Simulation summary

RuY3O7 (#20), Y-site Zr (ZrY) (6-fold site), 1 in 12 by DFT-HSE06 (remark: not the ground state; doubtful: it includes the strain energy of another functional's geometry) → ΔE_sub -0.1 eV
CaPdIn (P31m), Au substituting for Pd (next to 3 Ca and 6 In), 1 in 9 by r²SCAN+SOC (remark: doubtful: it includes the strain energy of another functional's geometry) → ΔE_sub 0.1 eV
TiSn2O4 (#135), Ti-site Si (SiTi), 1 in 4 by DFT-PBEsol → ΔE_sub 1.7 eV
TiMoCu (P4/nmm), Zr substituting for Ti, 1 in 8 by DFT-HSE06 → ΔE_sub 0.3 eV
AlTi (#156), Ti-site Nb (NbTi) (site 1 of 5), 1 in 20 by DFT-r2SCAN → ΔE_sub 0.3 eV
Ga12FeMn (#38), Ga-site Si (SiGa) (next to 1 Fe and 10 Ga), 1 in 24 by DFT-r2SCAN (remark: doubtful: the cells may differ in a second way, such as a distortion that only some of them made, so their differences needn't come from the stated change) → ΔE_sub 0.6 eV
Ga2PSb (I-42d), S substituting for P, 1 in 10 by DFT-HSE06 (remark: doubtful: it includes the strain energy of another functional's geometry) → ΔE_sub 0.9 eV
InSc4YN6 (#156), Sc-site Cd (CdSc) (site 3 of 4), 1 in 12 by DFT-r2SCAN → ΔE_sub 6.3 eV
InCuPtMg (#216), Cu-site Pd (PdCu), 1 in 8 by DFT-PBEsol → ΔE_sub -1.1 eV
TaNb6Ru7 (P-1), W substituting for Nb (8-fold site), 1 in 12 by rev-vdW-DF2 (remark: doubtful: it includes the strain energy of another functional's geometry) → ΔE_sub 0.9 eV
chalcopyrite CdSiAs2, Cd-site Nb (NbCd), 1 in 10 by DFT-HSE06 → ΔE_sub 1.9 eV
Al4Cu3Co (#123), Al-site Hg (HgAl) (next to 6 Al and 8 Cu), 1 in 16 by PET-OMat-S (machine-learned potential) → ΔE_sub 0.9 eV
Rh5Mo3 (#38), Mo-site W (WMo) (site 3 of 3), 1 in 12 by optB88-vdW (remark: doubtful: it includes the strain energy of another functional's geometry) → ΔE_sub 0.0 eV
VSi2 (#153), vanadium-site Pb (Pb_V), 1 in 9 by DFT-PBEsol → ΔE_sub 6.9 eV
In2CuAu9 (#123), Au-site Ni (NiAu) (site 3 of 4), 1 in 18 by MACE-MPA-0 (machine-learned potential) → ΔE_sub 0.2 eV
HgCd5S2Te4 (#156), Te-site Bi (BiTe) (site 4 of 4), 1 in 12 by SevenNet-l3i5 (machine-learned potential) → ΔE_sub 1.2 eV